| compound | space group | case | functional | remark | result |
|---|---|---|---|---|---|
| double perovskite WCoBa2O6 | - | neutral Vac_Ba defect, 30-site supercell | PBEsol | doubtful | DOS within ~0.4 eV of EF 0.380 states/eV per atom; DOS spin polarization near EF -74.24 % |
| TiHfC2 | R-3m | neutral Vac_C defect, 28-site supercell | LDA | - | DOS within ~0.4 eV of EF 0.212 states/eV per atom |
| NbWSe3Te | Pm | P substituting for Se (site 4 of 6), 8.33% P | vdW-DF-C09 | - | DOS within ~0.4 eV of EF 0.413 states/eV per atom |
| 2H-niobium diselenide | P63/mmc | neutral Se_i defect, 24-site supercell | PBE | - | DOS within ~0.4 eV of EF 0.492 states/eV per atom |
| Si4C3Ge | Amm2 | - | PBEsol | - | DOS within ~0.4 eV of EF 0.118 states/eV per atom |
| Ga2CaSi2 | I4/mmm | - | PBE | - | DOS within ~0.4 eV of EF 0.336 states/eV per atom |
| anti-CdI2-type silver subfluoride | - | neutral F_i defect, 27-site supercell | PBE | - | DOS within ~0.4 eV of EF 0.116 states/eV per atom |
| SnTiSe4 | - | Sb_Sn defect in a sheet, dopant: Sb, 16.7% | PBEsol | - | DOS within ~0.4 eV of EF 0.282 states/eV per atom |